Computed values

Calculations on a neutral Si-on-Pt antisite (site 2 of 3) in Sc2Pt4ZnSi3 [P-4m2] (30-atom cell, from the pure elements) with r²SCAN yield a formation energy E_f of 1.74 eV. Calculations on a neutral Zr interstitial in cubic Zr₄Bi₃ [I4̄3d] (Zr-rich environment, 28 atoms per supercell) with r2SCAN+SOC (remark: doubtful: it includes the strain energy of another functional's geometry) yield a formation energy E_f of 2.57 eV. Calculations on a neutral Ti vacancy in TiMo3 [Cmmm] (36-atom cell, Mo-rich) with HSE06 (remark: doubtful: it includes the strain energy of another functional's geometry) yield a formation energy E_f of 3.04 eV. With r2SCAN+SOC, we obtain for neutral antisite Au on the Mg sublattice in tetragonal MgAu₂Bi [P4/mmm] (32-atom supercell, referenced to the pure elements) (remark: doubtful: it includes the strain energy of another functional's geometry) a formation energy E_f of 1.45 eV.